crystal	case	method	remark	vertical emission energy for radiative hole capture at charge state 0 [eV]	vertical photoionization energy for hole emission from charge state +1 [eV]
m-HfO2	C at the O position, on the O site with 3 Hf neighbours at a mean 2.08 Å, net spin 1 μB at charge +1 and 0 μB at charge 0, in a metastable form at charge 0	DD-r2SCAN	it has rearranged away from the named sites; one charge is never the lowest (negative U); the host also self-traps holes; such values missed their lab check	2.44	5.35